Calculated properties

## Σ17 (334)/[1-10] symmetrical tilt grain boundary in fcc iridium
r²SCAN results
minimum Ir–Ir separation: 2.55 Å